[Si(C2H4NO2)(OH)3] (solvent: water) (trigonal bipyramidal, singlet, ligand bound by 1 amine N and 1 carboxyl O; ligand, in any protonation state: glycinate) was studied in ωB97M-V/SMD//B3LYP-D4 with no outer waters, where its ligand carboxyl O–Si Wiberg bond order equals 0.55, its WBI of the Si–N bond to the ligand's amino group equals 0.39, its lowest Si–hydroxide bond order (Wiberg) equals 0.66 and its WBI_max(Si–OH) equals 0.72.